Calculated properties

Q: What does r²SCAN+rVV10 give for ZnCuI₃ (Cm)?
A: The density is 5.30 g/cm³, the energy above competing phases is 20 meV/atom and the cohesive energy is 2.49 eV/atom.

Q: What does r²SCAN+D4 give for SBr₂ (P1̄)?
A: The density is 3.30 g/cm³ and the energy above competing phases is 32 meV/atom.